triclinic Li$_4$Ni$_2$CoAlO$_8$ (space group P-1) / r2SCAN meta-GGA / density ρ: 4.56 g cm⁻³ / cohesive energy (E$_{coh}$): 4.80 eV atom⁻¹
triclinic LiCaAl(OH)$_6$ (space group P1) / r2SCAN+rVV10 / density ρ: 2.46 g cm⁻³ / energy relative to competing phases: 22 meV per atom / cohesive energy (E$_{coh}$): 4.48 eV atom⁻¹